DFT results

gallium(III) nitride, Sc_Ga–Vac_N pair, net spin 0 μB at charge +3 and 1 μB at charge +2, in a metastable form at charge +2 by HISS (remark: the pair isn't bound at some charges) => generalized coordinate change ΔQ, charge states +3/+2 5.79 amu^½ Å, maximum atomic displacement between charge states +3 and +2 0.70 Å
4H-SiC (space group P63mc), Mg on Si's site next to a vacancy of C, on the hexagonal site of Si and the quasi-cubic site of C, net spin 1 μB at charge +1 and 0 μB at charge 0 by DD-r²SCAN => generalized coordinate change ΔQ, charge states +1/0 0.91 amu^½ Å, maximum atomic displacement between charge states +1 and 0 0.09 Å
monoclinic HfO2 (space group P21/c), F on O's site next to a vacancy of O, on the O site with 4 Hf neighbours at a mean 2.20 Å and the O site with 3 Hf neighbours at a mean 2.08 Å, net spin 1 μB at charge 0 and 0 μB at charge -1 by HSE06 => generalized coordinate change ΔQ, charge states 0/-1 2.10 amu^½ Å, maximum atomic displacement between charge states 0 and -1 0.09 Å
aluminum nitride, Vac_N center, net spin 0 μB at charge +3 and 1 μB at charge +2 by HSE06 => generalized coordinate change ΔQ, charge states +3/+2 2.50 amu^½ Å, maximum atomic displacement between charge states +3 and +2 0.24 Å
ordered Hf0.5Zr0.5O2 (space group Pc, #7), Pt_Hf center, net spin 1 μB at charge -5 and 0 μB at charge -6 by DD-r²SCAN (remark: it has rearranged away from the named sites; one charge is never the lowest (negative U); an unsure charge correction) => generalized coordinate change ΔQ, charge states -5/-6 3.51 amu^½ Å, maximum atomic displacement between charge states -5 and -6 0.18 Å
β-silicon nitride, Pt_Si center, net spin 1 μB at charge -3 and 0 μB at charge -4 by HSE06 (remark: an unsure charge correction) => generalized coordinate change ΔQ, charge states -3/-4 4.42 amu^½ Å, maximum atomic displacement between charge states -3 and -4 0.28 Å
O vacancy near the interface of a HfO2 and SiO2 bilayer on Si(110), HfO2 outermost, 2.9 Å into the amorphous HfO2 from interface 2, the first interface of SiO2 with HfO2, at a site bonded to 4 Hf by HSE06 (remark: one site in one model; one charge is only metastable; the glass itself may hold the carrier; a nearby site is lower; a lower state of another sort isn't counted; this method missed its lab check; includes rebonding) => offset ΔQ of the potential energy minima in the configuration coordinate diagram, +1/0 19.7 amu^½ Å
alpha-quartz SiO2 (space group P3221), interstitial Fe, net spin 3 μB at charge -1 and 2 μB at charge -2, in a metastable form at charge -1 by HISS => generalized coordinate change ΔQ, charge states -1/-2 5.29 amu^½ Å, maximum atomic displacement between charge states -1 and -2 0.50 Å
diamond cubic Si (space group Fd-3m), vacancy of Si, net spin 1 μB at charge +1 and 0 μB at charge 0 by HISS (remark: the spin is unsure; may be wrong, to judge by measurements) => generalized coordinate change ΔQ, charge states +1/0 6.06 amu^½ Å, maximum atomic displacement between charge states +1 and 0 0.48 Å
hafnon (hafnium orthosilicate), P_Si center, net spin 1 μB at charge -2 and 0 μB at charge -3 by DD-r²SCAN (remark: one charge is never the lowest (negative U); it has rearranged away from the named sites) => generalized coordinate change ΔQ, charge states -2/-3 9.26 amu^½ Å, maximum atomic displacement between charge states -2 and -3 1.08 Å
an O vacancy near the interface of Al2O3 on 4H-SiC(0001), 2.2 Å into the amorphous Al2O3 from interface 2, the C face, (000-1), of 4H-SiC against Al2O3, at a site bonded to 3 Al by HSE06 (remark: one site in one model; includes a wider rearrangement of the stack; not converged with the cell's size; a lower structure may be missing; this method missed its lab check; includes rebonding) => offset ΔQ of the potential energy minima in the configuration coordinate diagram, +2/0 11.2 amu^½ Å
alpha-aluminum oxide, Co_i center, net spin 0 μB at charge +3 and 1 μB at charge +2, in a metastable form at charge +2 by HISS => generalized coordinate change ΔQ, charge states +3/+2 1.38 amu^½ Å, maximum atomic displacement between charge states +3 and +2 0.16 Å